Calculated properties

Within harmonic transition-state theory on rev-vdW-DF2, the reaction Ni(CH2CHCH2)(Cp)* → Ni(CH2CHCH2)* + (Cp)* on Si-terminated NiSi2(111) precovered with 7.8 Cl per nm² (A = 1.15 nm²) (remark: this method missed its lab check on clean surfaces' barriers; the surface itself rearranges; the layer rearranges into a higher form than its reference, and a lower one may exist; DFT didn't follow the whole path; may be too fast, as any rise to the separated fragments isn't counted) is found to have a log10 of the forward rate constant in s⁻¹ (200 °C) of -15.4, a log10 of the forward rate constant in s⁻¹ (300 °C) of -10.7, a log10 of the forward rate constant in s⁻¹ (400 °C) of -7.3 and a log10 of the reaction probability per collision from the gas (300 °C, if the layer doesn't block it) of -22.3. CH$_{3}$CH$_{2}$OH* → CH$_{3}$CHOH* + H* on Mo(110) precovered with 4.5 N(CH$_{3}$)$_{2}$/nm² (A = 1.12 nm²) was studied in r²SCAN+rVV10//rev-vdW-DF2 (remark: not checked against measurements; the layer rearranges into a higher form than its reference, and a lower one may exist), where its reaction energy (each species adsorbed separately) equals -0.43 eV. Within G0W0@ωB97X-D3(BJ)//ωB97X-D3(BJ), gaseous Rh(acac)(cod) (name: (acetylacetonato)(1,5-cyclooctadiene)rhodium) (remark: not checked against measurements) is found to have a binding energy of occupied level 1 (counted from the highest, with levels of like energy grouped) of 7.2 eV, a binding energy of occupied level 2 (counted from the highest, with levels of like energy grouped) of 7.9 eV, a binding energy of occupied level 3 (counted from the highest, with levels of like energy grouped) of 8.0 eV, a binding energy of occupied level 4 (counted from the highest, with levels of like energy grouped) of 8.2 eV, a binding energy of occupied level 5 (counted from the highest, with levels of like energy grouped) of 8.9 eV and a binding energy of occupied level 6 (counted from the highest, with levels of like energy grouped) of 9.5 eV. Within r²SCAN, a Zn atom (bonded to 4 O; 2.41 Å from the defect) at interstitial H (charge -1; as a hydroxyl; nearest metals Zn at 2.4 Å, In at 2.5 Å, Zn at 2.6 Å, In at 2.8 Å and In at 3.1 Å) in a-InZnO (In:Zn = 2:1) (remark: not checked against measurements; a learned potential made the glass; metals trap two of the electrons, and in HSE06 such forms are almost never as stable as charge +1; includes a lasting rearrangement of the glass; without the cell's charged background, about 0.2 eV higher per unit of positive charge; with the core hole its sign may differ) is found to have an initial-state Zn 1s binding-energy shift (relative to its element's mean in the defect-free film) of 0.07 eV and an initial-state Zn 1s binding-energy shift (relative to the same atom without the defect) of 0.16 eV. Rh at the coincidence interface of Mo(001) with TiN(001) (one solute atom per 0.79 nm², matched at 8:9 surface cells, rotated by 45°, TiN strained by -0.7% and -0.7%) was studied in RPBE (remark: not checked against measurements; an idealized interface, with no sites tried inside the TiN), where its segregation energy from a substitutional site in bulk Mo (negative if bound) (most stable site) equals -2.33 eV. Within r²SCAN, an extra V atom in amorphous W2C (relaxed from the largest voids, mean over sites) (remark: a learned potential made the glass) is found to have a Bader charge of V (at rest) of 1.03 e, a Bader volume of V (at rest) of 9.1 Å³, a magnetic moment of V (at rest) of 0.2 μB and a distance from V to its nearest atom (at rest) of 2.06 Å. One Ne atom in amorphous phase of GeS$_{2}$ (single-cell bottleneck, center-to-nearest-atom distance 2.39 Å in the pristine glass, closest approach 2.75 Å between Ne and S) was studied in r²SCAN+rVV10 (remark: a learned potential made the glass; the barrier is only a lower bound for its path; the top is approximate, as no saddle converged), where its length of the hop over the barrier equals 4.0 Å, its largest net move of an atom of the glass in the hop over the barrier equals 0.4 Å, its barrier of that single hop from its shallower side (at coarser settings) equals 0.01 eV and its barrier of that single hop from its deeper side (at coarser settings) equals 0.29 eV. Within r²SCAN, N_O near the SiO$_{2}$/GaN heterointerface on the polar faces (interface 2, GaN (000-1) (N face)/amorphous SiO$_{2}$, d = 2.6 Å into the SiO$_{2}$, site bonded to 2 Si atoms) (remark: one site in one model; the same calculation in HSE06 missed its lab check) is found to have an effective correlation energy U (charge 0) of 1.09 eV. The reaction CoCp(CO)2 → Co(C5H5)(CO)* + CO* (dissociative adsorption) on pristine Cu(111) surface (surface supercell of 0.88 nm²) was studied in r²SCAN+rVV10 (remark: a structure isn't fully relaxed), where its Bader charge of the reacting Cu atom at the transition state equals 0.15 e, its Bader charge of the reacting Co atom at the transition state equals 0.56 e and its Bader charge of the reacting C atom at the transition state equals 0.78 e. a free-standing (001) film of 4 cation layers cut from polar orthorhombic (Pca21) HfO2 (polar axis c, 1×2 cell, with 1 × (O²⁻ added on the positive face and O²⁻ taken off on the negative face) per 52 Å² cell) was studied in r²SCAN+rVV10 (remark: not checked against measurements; it may have no barrier to the lower form; only metastable; the k-mesh can miss a band edge), where its ionisation energy (polarization's positive face) equals 6.54 eV, its ionisation energy (polarization's negative face) equals 7.42 eV, its electron affinity (polarization's positive face) equals 3.13 eV, its electron affinity (polarization's negative face) equals 4.01 eV and its calculated band gap (counting any surface states) equals 3.4 eV. A substitutional vanadium impurity at the hafnium site in hafnon (HfSiO$_{4}$) (charge -1, spin 1, about Cs symmetry, nucleus: O with 1 Si at 1.62 Å, 1 V at 2.16 Å and 1 Hf at 2.21 Å, 2.16 Å from the atom with the most spin) was studied in r²SCAN on HSE06 geometries, where its quadrupole coupling eQVzz/h of ¹⁷O equals 2.99 MHz and its net spin on the atom (in its Voronoi cell) equals 0.020 electrons. Within BEEF-vdW on rescaled rev-vdW-DF2 geometries, inward diffusion of S at the Ta(110) surface (1.6 S atoms/nm², from its most stable site up to 2.15 Å deep to that 2.15 to 4.3 Å deep) (remark: not checked against measurements; a host atom moved far off its site; the saddle leads to a state with a displaced host atom) is found to have an overall barrier (without zero-point energy) of 1.89 eV. Within RPBE//rev-vdW-DF2, Si$_{2}$Cl$_{6}$* dissociation to SiCl$_{2}$SiCl$_{3}$* and Cl* on the Co/Si-terminated CoSi(100) surface at a preadsorbed CH$_{2}$CHCH$_{2}$ coverage of 2.6 nm⁻² (A = 1.17 nm²) (remark: it may split as it lands; the reactant is unbound in this method, so this means little) is found to have an activation barrier from the adsorbed reactant of 0.15 eV. Within HSE06 on r²SCAN+rVV10 geometries, monolayer SnSe2 on a polar monolayer of α-In2Se3-type In2Te3 (2×2 on √3×√3 cells, rotated by 30°, the polar layer strained to fit, the polar layer's dipole towards SnSe2, which lies on its fourfold side) (remark: not checked against measurements; rough, as the gap is nearly or fully closed) is found to have a calculated band gap of 0.1 eV. An ordered monolayer of the alcohol C10H5F17O (R-OH → RO* + H*, R = 1H,1H,2H,2H-perfluorodecyl, H* on a surface anion) on adsorbate-free wurtzite-structure ZnO(10-10) (2.98 molecules/nm², 1 per cell) was studied in r²SCAN+rVV10 on rev-vdW-DF2 geometries (remark: this kind of calculation missed its lab check; such changes were mostly too negative; protons moved, so the layer isn't quite the equation's product), where its change in work function on coating (the step in the vacuum level, with no band bending) equals 0.14 eV. The etch step (*Ge)2(*GeH)Ge(SH) + H2O(g) + H2O(g) → (*Ge)2Ge(OH)(SH) + *GeH2 + H2O(g) (H2O breaking the Ge-Ge dimer bond, with a second H2O as the proton's relay) on Ge(100)-(2×1) slab, one SH plus one H per dimer, every SH on the same row side (site Ge, bonds at the start: S 2.26 Å, Ge 2.45 Å, Ge 2.46 Å, Ge 2.50 Å, 1.28 nm² cell) was studied in transition-state theory on rev-vdW-DF2//r²SCAN+rVV10 (remark: r2SCAN+rVV10 missed its lab check on barriers; this method's largest rise lies between other states), where its log10 of the rate constant of crossing the barrier in s⁻¹ (from the adsorbed state, 25 °C) equals -8.1, its log10 of the rate constant of crossing the barrier in s⁻¹ (from the adsorbed state, 250 °C) equals 0.4 and its log10 of the rate constant of crossing the barrier in s⁻¹ (from the adsorbed state, 600 °C) equals 4.9. C-site S at the C-core Frank partial dislocation of vacancy character in SiC [P6$_{3}$mc] (4H polytype, b = 1/4[0001], line direction ⟨11-20⟩, fault plane (0001), lowest-energy core found, one defect every 12.3 Å along the line) was studied in r²SCAN (remark: this method missed its lab check in Si), where its binding energy to the dislocation (positive if they attract, Fermi level 0.57 eV above the valence band) equals 1.37 eV and its binding energy to the dislocation (positive if they attract, Fermi level 1.74 eV above the valence band) equals 2.36 eV. The reaction Si-O + HBr → Si-Br + H-O of one molecule with one Si-O bond in amorphous Si$_{40}$O$_{70}$ cell representing SiOₓ at x = 1.75 (for a single 1.63 Å bond selected for its low transition-state energy, attacked Si coordinated by 3 O and 1 Si, leaving O by 2 Si, Si–O–Si angle 129°) was studied in rev-vdW-DF2 on r²SCAN+rVV10 geometries (remark: the same calculation in r2SCAN+rVV10 missed its lab check on reaction energies; the glass is a bond-switching model), where its reaction energy (from the free gas and the empty glass, negative if favourable) equals 0.14 eV. Within r²SCAN, Gd-substituted Pbca Hf$_{0.5}$Zr$_{0.5}$O$_{2}$ (antipolar orthorhombic), Gd/(all cations) = 12.5%, compensating O vacancy site fraction = 3.12% (epitaxially strained to the (111) plane of the polar phase at +2% biaxial strain, in its own lowest-energy orientation, single Hf$_{14}$Zr$_{14}$Gd$_{4}$O$_{62}$ SQS) (remark: not checked against measurements) is found to have a shortest edge of the pseudocubic cell of 5.133 Å, a middle edge of the pseudocubic cell of 5.189 Å and a longest edge of the pseudocubic cell of 5.296 Å. Within a mean-field microkinetic model on optB88-vdW//rev-vdW-DF2 (worse than guessing on published processes), thermal ALD of ScSi on Sc/Si-terminated ScSi(010) (axes c < a < b) from Sc(N(CH3)2)3, then SiHCl3, then H2 (doses: 10 Pa for 2 s then 100 Pa for 10 s then 100 Pa for 10 s, with 5 s purges) (remark: this model missed its lab check; the model has no silicide that is richer in Si; growth from the precursor alone may be false; the model has no sink for the precursor's carbon, so any that stays limits growth; some by-products' volatility is assumed; no growth of ScSi, with solid C favoured; that may be false, as this functional puts deposition too far uphill) is found to have a net Sc growth per cycle (200 °C) of 0.00 atoms/nm² and a net Sc growth per cycle (300 °C) of 0.00 atoms/nm². CH2 adsorbed on Si-terminated CoSi2(111) precovered with 2.7 Co per nm² (1.12 nm² cell) was studied in rev-vdW-DF2, where its net Bader charge on the adsorbate equals -0.88 e, its work function change on adsorption equals -0.10 eV and its highest harmonic wavenumber of the adsorbate equals 3036 cm-1. The reaction O-WCl5* + H → O-WCl4* + HCl (ligand's removal by a hydrogen atom; following O-H* + WCl6 → O-WCl5* + HCl; the grafted W is bonded to one O of the surface) on α-cristobalite SiO$_{2}$(101) at a hydroxyl coverage of 4.9 nm⁻² (one OH per silanol Si) (simulation cell of area 1.63 nm²) was studied in r²SCAN+rVV10 (remark: not checked against measurements), where its reaction energy (from the separated reactants to the separated products) equals -1.95 eV. The aluminum–magnesium complex (Al$_{\mathrm{Ga}}$–Mg$_{\mathrm{Ga}}$) in wurtzite GaN (charge state 0, total spin 1/2, approximate point group C1) was studied in r²SCAN on HSE06 geometries (remark: may not be the lowest state of this charge; not fully relaxed; the cell is far too small for this state), where its net spin on all the Al atoms equals 0.00 electrons, its net spin on all the Ga atoms equals -0.05 electrons, its net spin on all the Mg atoms equals 0.00 electrons and its net spin on all the N atoms equals 1.04 electrons. The boron–vacancy complex (B$_{\mathrm{Si}}$–V$_{\mathrm{N}}$) in β-Si$_{3}$N$_{4}$ (N site with Si coordination number 3 and average bond distance 1.73 Å, supercell moment 0 μB for charge 0, 1 μB for charge -1) was studied in HSE06 (remark: one charge is never the lowest (negative U); such values missed their lab check), where its relaxation energy (charge 0, from the geometry of charge -1) equals 0.87 eV, its Huang Rhys factor (charge 0, from the geometry of charge -1) equals 17, its effective phonon energy (charge 0, along the 0/-1 configuration coordinate) equals 43 meV, its relaxation energy (charge -1, from the geometry of charge 0) equals 0.78 eV, its Huang Rhys factor (charge -1, from the geometry of charge 0) equals 16 and its effective phonon energy (charge -1, along the 0/-1 configuration coordinate) equals 41 meV.